Calculated properties

We ran HSE on the (112̄0) surface of SrGaSiH (P3m1) (d_slab = 8.3 Å) (remark: doubtful: it includes the strain energy of another functional's geometry) and found that its E_surf is 0.9 J m⁻². When the neutral zinc vacancy (VZn) (site 1 of 4) in ordered ZnS₀.₇₅Te₀.₂₅ (R3m) (relative to the pure elements, supercell of 32 atoms) is calculated with LDA (remark: doubtful: it includes the strain energy of another functional's geometry), the defect formation energy is 2.3 eV. When the (001) surface of MgSnGe₂O₆ (C2/c) (d_slab = 5.4 Å) is calculated with LDA (remark: doubtful: it includes the strain energy of another functional's geometry), the E_surf is 0.7 J m⁻². We ran r²SCAN on Be substituting for Pt in orthorhombic PtSi (Pnma) (1 in 16) (remark: doubtful) and found that its energy of substitution is 2.2 eV. We ran r²SCAN on a substitutional sulfur impurity at the selenium site (SSe) in Th₂N₂Se (P3̄m1) (substituted fraction x = 1/6) and found that its energy of substitution is -0.3 eV. We ran GGA-PBEsol on the (001) surface of La₄GeSb (P2₁/m) (d_slab = 8.6 Å) and found that its E_surf is 0.9 J m⁻². When a slab model of the (110) surface of TiMoC (~8 Å thick, outermost Ti replaced by Zr) is calculated with GGA-PBEsol, the work function is 3.1 eV. When a substitutional lithium impurity at the palladium site (LiPd) in Ba₈Pd₃Cu (R3̄m) (substituted fraction x = 1/6) is calculated with HSE, the energy of substitution is 2.2 eV.